Simulation summary

An isolated sheet of GaS (R-3m) (3L) was studied in PBE0+D3(BJ)-ATM, where its EA equals 3.28 eV.
Within r2SCAN+SOC, an isolated sheet of PbGeSi6C6Sn2 (Pm) (1-layer slab) is found to have an average DOS within approximately ±0.2 eV of the Fermi level of 0.146 states/eV per atom.
Within MACE-MPA-0 (machine-learned potential), CoCu (P-6m2) is found to have a formation energy from the elements of 0.15 eV atom⁻¹.
The (0 1 0) face of Na2SeO4 (Fddd) (12.9-Å-thick slab) was studied in DFT-PBE, where its ionization potential equals 6.97 eV.
Within PBE+D3(BJ), a Sb dopant on a Mo site (SbMo) (site 4 of 4) in MoSSe (P3m1) (8.33% Sb doping) is found to have a cell parameter a of 3.251 angstrom, a lattice constant c of 24.71 angstrom, an average of the 6 shortest interatomic distances from the doping site of 2.646 angstrom and a volume change per atom of 2.227 %.
The (100) surface of CaZn2Si2 (Imm2) (4.1 Å film) was studied in DFT-PBE, where its specific surface energy equals 0.82 J/m².
ordered Sn0.5Ge0.25Si0.25O2 (C2) was studied in DFT (r2SCAN), where its formation energy from the elements equals -1.93 eV atom⁻¹.
Within rSCAN, the (110) surface of AlSb (F-43m) (6.6 Å film) (remark: doubtful: it includes the strain energy of another functional's geometry) is found to have a specific surface energy of 0.67 J/m².
Within DFT-PBE, the (010) surface of MoGeO4 (Cmmm) (13.4 Å film) (remark: not the ground state; doubtful) is found to have an average DOS within approximately ±0.2 eV of the Fermi level of 0.349 states/eV per atom and a degree of spin polarisation around E_F of 61.90 %.
Within GFN1-xTB (tight binding), ordered Sn0.75Si0.25 (Cm) is found to have an atomic volume of 30.7 Å^3/atom.
Within rev-vdW-DF2, Hf2TiSe6 (C2/m) is found to have an atomic volume of 23.8 Å^3/atom.
Within WC, ordered Si0.375Ge0.625 (P-43m) (remark: doubtful: it includes the strain energy of another functional's geometry) is found to have a ΔE_mix vs. Fd-3m Si and Fd-3m Ge of 15.51 meV/atom.
Within DFT-PBEsol, the (0 0 1) face of MnP-type IrSi (6.3-Å-thick slab) is found to have a specific surface energy of 2.41 J/m².
The (1 0 0) face of TaMn (Cmmm) (6.4-Å-thick slab) was studied in DFT-PBE, where its E_vac − E_F equals 3.65 eV.
Within PBE+D3(BJ), an isolated sheet of HfZr2SnSe8 (C2/m) (1-layer slab) is found to have an average nearest-neighbor distance of 2.668 angstrom, a thickness t measured between outermost atomic centres of 3.564 angstrom, a cell parameter a of 3.759 angstrom and a unit cell dimension b of 13.10 angstrom.
The neutral Rb vacancy (VRb) (8-fold site) in Rb2Bi3 (Fmmm) (30-atom supercell) was studied in DFT-PBE, where its average DOS within approximately ±0.4 eV of the Fermi level equals 0.431 states/eV per atom.
The (010) surface of Cd2HgS2Se (Cm) (8.3 Å film) was studied in DFT (r2SCAN), where its calculated E_g equals 1.58 eV.
Within revPBE+U, the (110) surface of gamma-CuBr (F-43m) (7.9 Å film) (remark: doubtful: the cells may differ in a second way, such as a distortion that only some of them made, so their differences needn't come from the stated change) is found to have an ionization potential of 5.79 eV.
Within DFT-PBEsol, the (001) surface of NaSb (P21/c) (5.6 Å film) (remark: doubtful: it includes the strain energy of another functional's geometry) is found to have a specific surface energy of 0.26 J/m².
Within PET-MAD-S 1.6 (machine-learned potential), TaWSi4 (P-1) is found to have an atomic volume of 13.8 Å^3/atom.
Within r2SCAN+D3(BJ), an isolated sheet of CdSnS2 (R3m) (1-layer slab) is found to have a formation energy from the elements of -0.38 eV atom⁻¹.
Within revPBE, the (11-20) face of ordered Hg0.5Zn0.5Se (P3m1) (8.3-Å-thick slab) (remark: doubtful: it includes the strain energy of another functional's geometry) is found to have a specific surface energy of 0.01 J/m².
Within DFT-PBE, the neutral P vacancy (VP) in LiBeP (P4/nmm) (pure-element reservoirs, 48-atom supercell) is found to have a formation enthalpy of 3.55 eV.
Within DFT (r2SCAN), Ti4HgPbC2 (P-6m2) is found to have an average DOS within approximately ±0.4 eV of the Fermi level of 0.460 states/eV per atom.
face-centered cubic Pd was studied in DFT-PBEsol, where its cell parameter a equals 3.877 angstrom, its density equals 12.13 g/cm³, its average nearest-neighbor distance equals 2.741 angstrom and its minimum nearest-neighbour distance equals 2.741 angstrom. Experiment gives it a = 3.89 Å (fcc, 298 K) and a density of 12.02 g/cm³ (at STP).
ordered Al0.5In0.5GaS3 (R3) was studied in DFT-PBEsol, where its longitudinal sound velocity v_l (polycrystalline) equals 5.796 km/s, its v_t (polycrystal) equals 2.877 km/s and its Debye temperature derived from elastic moduli equals 361.7 K.
Within PET-OMat-S (machine-learned potential), Hf4PtCd (C2/m) is found to have an atomic volume of 20.6 Å^3/atom.
Within RPBE, the (0001) face of hcp Li (P63/mmc) (12.7-Å-thick slab) is found to have an average DOS within approximately ±0.2 eV of the Fermi level of 0.512 states/eV per atom.
The neutral C vacancy (VC) (next to 3 Nb and 3 Ta) in HfTa2Nb2C5 (Cm) (30-atom supercell) was studied in DFT (r2SCAN), where its mean outward relaxation of the nearest neighbours around the defect equals 0.115 angstrom and its max. displacement of host atoms equals 0.129 angstrom.
A Sr dopant on a Ca site (SrCa) in tr6-CaSi2 (1 out of 8) was studied in DFT-PBE, where its average DOS within approximately ±0.4 eV of the Fermi level equals 0.179 states/eV per atom.
Within DFT-PBE, CdHg5Se3S3 (Pm) is found to have an average bond length from S to its 4 closest atoms of 2.606 angstrom and an average bond length from Se to its 4 closest atoms of 2.691 angstrom.
A neutral N interstitial defect (N_i) in Co3S4 (I41/amd) (28-atom supercell) was studied in DFT (r2SCAN), where its average DOS within approximately ±0.4 eV of the Fermi level equals 0.575 states/eV per atom.